Simulation summary

When ZrNiGe4 [P4/mmm] (biaxially strained by -2% in the (001) plane) is calculated with PBEsol+DMFT, the calculated E_gap is 0.0 eV.
We ran RS-DDH on AlAsSiS [P3m1] (biaxially strained by -1% in the (0001) plane) and found that its calculated E_gap is 2.0 eV.
We ran DFT-HSE06 on Cd2Al3GaS8 [C2] and found that its V/N is 23 Å³ per atom.
We ran PBEsol+DMFT on PdGaCl6 [P-1] and found that its largest paramagnetic-state d-shell local moment at long times is 0.626 μB and its largest unscreened (instantaneous) d-shell local moment is 1.130 μB.
When MgSc2Fe [P4/mmm] (biaxially strained by -1% in the (001) plane) is calculated with DFT-r2SCAN, the unit-cell parameter a is 3.121 Å, the unit-cell parameter c is 7.838 Å, the D_calc is 3.700 g/cm^3, the average nearest-neighbour interatomic distance is 2.776 Å, the shortest center-to-vertex distance in the Sc coordination polyhedron is 2.660 Å and the maximum distance from Sc to its first-shell neighbors is 3.285 Å.
When Y3Cu4Ge4 [Immm] (+3% uniaxial strain along [001]) is calculated with DFT-r2SCAN, the maximum distance from Cu to its first-shell neighbors is 2.634 Å and the avg. transverse strain εT is -0.554 %.
When Lu2TaNbN4O2 [Pm] is calculated with DFT-HSE06, the V/N is 13 Å³ per atom.
We ran PBEsol+U on Sr3Au2Fe2O5Se2 [I4/mmm] and found that its magnetic moment per atom is 0.7 μB per atom.
When Sr8AuN4 [R-3m] is calculated with DFT-r2SCAN, the density of states within about 0.4 eV of the Fermi energy is 0.239 states/eV per atom.
We ran DSH on Al2Ge2O7 [C2/m] (at 9 GPa) and found that its calculated Eg (direct) is 7.782 eV.
We ran PET-MAD-S 1.6 (machine-learned potential) on PbSn4S2Te3 [I4/mmm] and found that its V/N is 30 Å³ per atom.
When Sr2CaIrS6 [P21/c] is calculated with DFT-PBEsol, the density of states within about 0.4 eV of the Fermi energy is 0.623 states/eV per atom, the G_Hill is 24.11 GPa, the Young's modulus (Voigt–Reuss–Hill average) is 63.27 GPa, the Poisson's ratio νH in the Hill approximation is 0.312, the longitudinal wave velocity of the polycrystalline aggregate is 4.393 km s⁻¹ and the vt (polycrystal) is 2.296 km s⁻¹.
We ran BLYP on Ni4CuAl3 [P4/mmm] (remark: doubtful: it includes the strain energy of another functional's geometry) and found that its formation energy from the elements is -0.5 eV per atom.
When VWSi2C4 [P3m1] (in the NbWSi2C4 lattice) is calculated with DFT-PBEsol, the calculated E_gap is 0.0 eV.
We ran DFT-PBEsol on BaSrLuFeO6 [F-43m] and found that its magnetic moment per atom is 0.3 μB per atom.
When ZrRh4Au4 [I4/mmm] is calculated with DFT-r2SCAN, the calculated E_gap is 0.0 eV.